{"compound": "clean (0001) surface of ruthenium", "system": "band of the symmetric W-F stretch of F bonded to Ru and W (one mode per cell) at the reacting site before the step WF5* → WF4* + F* (earlier: WF6 dissociates at its bond to F), 1.0 nm² per periodic cell", "method": "rev-vdW-DF2", "remark": "such values missed their lab check in r2SCAN+rVV10", "harmonic wavenumber [cm-1]": 511}
{"compound": "OH-terminated 4H-SiC(0001) (one OH per surface Si atom)", "system": "band of the Si-O stretch of OH bonded to Si (the higher in wavenumber of 2 such; one mode per cell), 1.0 nm² per periodic cell", "method": "r²SCAN+rVV10", "remark": "an idealized termination", "harmonic wavenumber [cm-1]": 948, "harmonic wavenumber with D in place of H [cm-1]": 945}
{"compound": "hydroxyl-terminated monoclinic HfO2(-111) with 2.3 terminal and 2.3 bridged OH per nm²", "system": "band of the Si-N stretch of N bonded to two C, Hf and Si (mixed with the symmetric Si-C stretch of CH3 bonded to Si; one mode per cell) at the reacting site after the step O-H* + SiMe2(NMe2)2 → O-SiMe2(NMe2)* + HNMe2, 1.3 nm² per periodic cell", "method": "DFT-PBEsol", "remark": "such values missed their lab check in r2SCAN+rVV10; the product may have lower forms", "harmonic wavenumber [cm-1]": 588}
{"compound": "clean (110) surface of molybdenum", "system": "band of the antisymmetric deformation of CH3 bonded to N (the lower in wavenumber of 2 such; 2 modes per cell) at the reacting site before the step NMe2* → MeN=CH2* + H* (earlier: NMe2 is adsorbed alone), 1.1 nm² per periodic cell", "method": "r²SCAN+rVV10", "remark": "such values missed their lab check in r2SCAN+rVV10", "harmonic wavenumber (intensity-weighted mean) [cm-1]": 1382, "harmonic wavenumber with D in place of H [cm-1]": 990}
{"compound": "β-Si3N4(0001) with 6.0 NH2 and 6.0 NH per nm²", "system": "loss peak (mostly the antisymmetric N-H stretch of weakly hydrogen-bonded NH2 bonded to Hf and Si) in the infrared difference spectrum (after less before, reacting groups only, field normal to the surface, 20 cm-1 line width) of the step N-HfCl3* + N2H4 → N-HfCl2(NHNH2)* + HCl (earlier: HfCl4 binds at N-H and loses Cl as HCl), 1.5 nm² cell", "method": "r²SCAN+rVV10", "remark": "such values missed their lab check in r2SCAN+rVV10; the product may have lower forms", "harmonic wavenumber [cm-1]": 3554}
{"compound": "SiO2(101) (α-cristobalite, 4.9 single silanols/nm²)", "system": "band of the twist of CH2 bonded to C and N (one mode per cell) at the reacting site before the step O-Hf(NEtMe)(OH)2* + H2O → O-Hf(OH)3* + HNEtMe (earlier: Hf(NEtMe)4 binds at O-H and loses NEtMe as HNEtMe, then H2O replaces the grafted group's NEtMe with OH, releasing HNEtMe (twice)), 1.6 nm² per periodic cell", "method": "rev-vdW-DF2", "remark": "such values missed their lab check in r2SCAN+rVV10", "harmonic wavenumber [cm-1]": 1296}
{"compound": "otherwise H-covered Si(111)", "system": "gain peak (mostly the symmetric Si-H stretch of SiH3 bonded to Si) in the infrared difference spectrum (after less before, reacting groups only, field normal to the surface, 20 cm-1 line width) of the step Si2H6(g) → Si2H5* + H* (at two neighbouring top atoms (bare Si and bare Si)), 1.2 nm² cell", "method": "r²SCAN+rVV10", "remark": "the product may have lower forms", "harmonic wavenumber [cm-1]": 2200}
{"compound": "InP", "system": "Si substitutional on P, charge -1, Td symmetry, local vibrational mode: the only one, 3-fold degenerate", "method": "HSE06 at r²SCAN's lattice", "harmonic wavenumber (64-site cell, one k-point) [cm-1]": 369}
{"compound": "amorphous InGaZnO4 with 6.9 OH per nm²", "system": "band of the Si-O stretch of O bonded to Ga and Si (mixed with the Ga-O stretch of O bonded to Ga and Si; 2 modes per cell) at the reacting site after the step O-H* + O-SiMe2(NMe2)* → (O)2SiMe2* + HNMe2 (earlier: SiMe2(NMe2)2 binds at O-H and loses NMe2 as HNMe2), 1.2 nm² cell", "method": "rev-vdW-DF2", "remark": "such values missed their lab check in r2SCAN+rVV10; one small patch, and a learned potential made the glass; the product may have lower forms", "harmonic wavenumber (intensity-weighted mean) [cm-1]": 912}